the RPA on a second structure type (on r2SCAN's orbitals) gives NaAlO2 in I-42d (type: NaFeO2) a random phase approximation (RPA) energy difference, α-NaFeO2-type minus given structure of 6 meV atom⁻¹ and an absolute value of the energy difference ΔE with respect to the α-NaFeO2 structure type in the random-phase approximation of 6 meV atom⁻¹.